Formula, Symmetry, Method, Remark, Result
AgBSe2, C2/m, GAM, -, DOS within ~0.4 eV of E_F 0.413 states/eV per atom
Rb3SbF6, R3, GGA-PBEsol, -, static ε_r 8
LiLuSiCO6, R3, r²SCAN, -, highest phonon frequency at q = 0 for the cell used in the calculation 1386 cm⁻¹
HfTi2Sn, Pmmm, GGA-PBEsol, -, bulk modulus B 117 GPa
Sr2SbBr, P4/mmm, r²SCAN, -, direction-averaged hole mass m_h (harmonic mean) 0.164 m_0
Sn3Se2I2, C2/m, SCAN+rVV10, doubtful: it includes the strain energy of another functional's geometry, enthalpy of formation -0.5 eV/atom
NbNi2Cu, I4/mmm, LDA, -, DOS within ~0.2 eV of E_F 0.858 states/eV per atom; average Fermi velocity 2.010 10⁵ m/s
Zn4IrCu, I4/mmm, PET-OMat-S (machine-learned potential), -, enthalpy of formation -0.2 eV/atom